formula	symmetry	system	functional	result
PtAgCu4	Pm	-	SevenNet-l3i5 (machine-learned potential)	volume 14 Å³/atom
ordered Hf0.5Zr0.5O2	P2_1	(010) in-plane biaxial strain of -1.5%	DFT-PBEsol	longest distance from Zr to its first shell of neighbours 2.226 Å; strain normal to the (010) plane 1.039 %
Re3B	Cmcm	-	MACE-MPA-0 (machine-learned potential)	formation energy -0.2 eV/atom
B3AsSb2	I-4m2	-	AM05	formation energy 0.3 eV/atom